Computed values

compound; symmetry; method; permittivity at 633 nm (ε1); permittivity at 633 nm (ε2)
La6SiSb2Se3; C2/m; r2SCAN+rVV10; 7.2; 6.0
Ti5Zn2Ga5 intermetallic; C2/m; r2SCAN meta-GGA; 2.9; 21